Calculated properties

formula; functional; remark; high-frequency dielectric constant of the insulator
gallium nitride covered by Ge0.9Ta0.1O1.76N0.2; DFT-r2SCAN; a learned potential made the glass; 2.883